r2SCAN gives tetragonal Ni8B3C in P422 a lowest Γ-point phonon frequency excluding acoustic modes (imaginary reported as negative) of -83.60 cm-1.